Simulation summary

Calculations on the recoil ejection of SiH from the surface of Si(111):H (1 H on each outermost Si) (kick 25° from the outward normal at a random open azimuth to the group SiH as a whole, which has 3 Si-Si bonds to the surface and whose Si lies 1.50 Å below the highest atom, 1.15 nm² cell at 0 K, one trajectory after a recoil of 10.03 eV) with r2SCAN molecular dynamics yield an E_kin,⊥(SiH) at t = 93.36 fs of 0.68 eV, an E_kin,⊥(SiH) at t = 119.26 fs of 0.45 eV and an E_kin,⊥(SiH) at t = 149.94 fs of 0.31 eV.